DFT results

Compound  Case  Functional  Remark  Theoretical mean position of the majority-spin Pb s level in the band gap with respect to the valence band top [eV]  Theoretical onset of the majority-spin Pb s-derived gap state above the VBM [eV]  Theoretical top of the majority-spin Pb s impurity band in the band gap, measured from the valence band maximum [eV]  Occupancy of the majority-spin in-gap Pb s level [%]  Pb weight of the majority-spin Pb s gap level [%]
InGaZnO4 (space group R3m) doped with 3.1×10²¹ cm⁻³ Pb on 25% of the Ga sites  gallium and zinc occupying different crystal layers, neutral dopant superlattice, r2SCAN cell parameters of the undoped host, SOC excluded  LAK on r2SCAN geometries  not checked against measurements; its carriers are neither clearly free nor bound  1.85  1.15  2.12  86  35